Computed values

Compound & Symmetry & System & Method & Remark & Result \\
\hline
WNbSiC$_{3}$ & P3m1, #156 & -0.8% isotropic strain within the (10$\bar{1}$0) plane & DFT (PBEsol) & - & lowest optical phonon at the zone centre (negative if imaginary) 79.94 cm⁻¹ \\
InCuZnMgS$_{4}$ & I$\bar{4}$, #82 & +6.75% shear deformation between [001] and [110] & DFT (PBEsol) & - & lowest optical phonon at the zone centre (negative if imaginary) 82.63 cm⁻¹ \\
Cu2SbPS8 & C2 & - & r2SCAN+D3(BJ) & - & lowest optical phonon at the zone centre (negative if imaginary) 54.33 cm⁻¹ \\
V$_{2}$MgO$_{6}$ & C2/m, #12 & (001) in-plane biaxial strain of +1.6%, no out-of-plane cell relaxation & DFT (PBEsol) & doubtful: this method may have relaxed the cell to another structure than the given one & lowest optical phonon at the zone centre (negative if imaginary) 75.59 cm⁻¹; mean electronic relative permittivity 4.032 \\
AgHSe & Aem2 & +3% biaxial strain in the (100) plane & optB88-vdW & - & lowest optical phonon at the zone centre (negative if imaginary) 49.57 cm⁻¹ \\
ZnAu$_{3}$La$_{4}$ & P4/mmm, #123 & 8 GPa & PET-OMat-S (machine-learned potential) & - & lowest optical phonon at the zone centre (negative if imaginary) 37.80 cm⁻¹ \\
Pb3SnO6 & R-3 & +2% uniaxial strain along [11-20] & r2SCAN meta-GGA & - & lowest optical phonon at the zone centre (negative if imaginary) 58.71 cm⁻¹; mean electronic relative permittivity 6.521; long-wavelength refractive index (mean over directions) 2.554 \\
CaF6Si & Fm-3m & - & DFT-LDA & - & lowest optical phonon at the zone centre (negative if imaginary) -32.98 cm⁻¹; mean electronic relative permittivity 1.887; long-wavelength refractive index (mean over directions) 1.373; birefringence (extraordinary less ordinary index) 0.000 \\
ordered YIn$_{1.5}$Ga$_{1.5}$As$_{4}$ & P3m1, #156 & - & DFT (PBEsol) & - & lowest optical phonon at the zone centre (negative if imaginary) -26.25 cm⁻¹ \\
scheelite ZrGeO$_{4}$ & - & -1.6% isotropic strain within the (100) plane & DFT (PBEsol) & - & lowest optical phonon at the zone centre (negative if imaginary) 161.1 cm⁻¹ \\
Ru2PtCuAl2 & C2 & - & PET-OMat-S (machine-learned potential) & - & lowest optical phonon at the zone centre (negative if imaginary) 86.60 cm⁻¹ \\
VTi$_{5}$C$_{3}$N$_{3}$ & P3m1, #156 & - & PET-MAD-S 1.6 (machine-learned potential) & - & lowest optical phonon at the zone centre (negative if imaginary) 120.0 cm⁻¹ \\